{"compound": "alpha-BaSn(PO4)2(001) surface", "system": "outermost layer a half-occupied layer of Ba, subsurface O, from the bulk band edges", "method": "r²SCAN", "ionisation energy [eV]": 4.42}
{"compound": "Ca5MnO6", "space_group": "C2/m", "system": "(51-1) surface, ending in Ca5MnO6 over Ca5MnO6, from the bulk band edges", "method": "r2SCAN+U", "ionisation energy [eV]": 3.59}
{"compound": "barium dodecahydro-closo-dodecaborate(11-20) surface", "space_group": "P31c", "system": "outermost layer a half-occupied layer of H, subsurface a half-occupied layer of H, a half-occupied layer of H, B, BH, B, a half-occupied layer of H and B, from the bulk band edges", "method": "HSE", "ionisation energy [eV]": 8.44}
{"compound": "gadolinium scandate(11-20) surface", "space_group": "P63/mmc", "system": "outermost layer GdScO3, subsurface GdScO3, from the bulk band edges", "method": "HSE", "ionisation energy [eV]": 5.81}
{"compound": "yttrium carbonate(111) surface", "space_group": "I213", "system": "outermost layer 3 O, subsurface 3 O, 3 O and 3 C, from the bulk band edges", "method": "r²SCAN", "ionisation energy [eV]": 8.12}
{"compound": "MgTiIrAl intermetallic", "space_group": "F-43m", "system": "(111) face, outermost layer a half-occupied layer of Mg, subsurface Al, from the bulk band edges", "method": "r²SCAN", "ionisation energy [eV]": 3.39}
{"compound": "SrGe2O5(110) surface", "space_group": "P-1", "system": "outermost layer 2 O, subsurface O, from the bulk band edges", "method": "HSE", "ionisation energy [eV]": 7.74}
{"compound": "HgO", "space_group": "P3221", "system": "(11-20) surface, ending in HgO2 over 2 Hg, from the bulk band edges", "method": "r2SCAN+rVV10", "ionisation energy [eV]": 6.43}